First-principles data

[r2SCAN] BeHg₃S₂Te₂ (space group Amm2, No. 38) (remark: doubtful: the cell and its end members may not have kept one structure): alloy formation enthalpy from the Amm2 parent compounds BeHg₃Te₄ and BeHg₃S₄ = 55.05 meV/atom